Calculated properties

W₂In₂GaC (space group Amm2) by PBE (remark: doubtful: it includes the strain energy of another functional's geometry) -> E_form 0.43 eV atom⁻¹
CoAgAl₂ (space group P4/mmm) by MACE-MPA-0 (machine-learned potential) (remark: not the ground state) -> E_form -0.19 eV atom⁻¹
Al₂B₄N₃As₃ (space group P3m1) by PBE+rVV10L (remark: doubtful: it includes the strain energy of another functional's geometry) -> E_form 0.18 eV atom⁻¹
KAs₄O₆I (space group P6/mmm) by r2SCAN -> E_form -1.40 eV atom⁻¹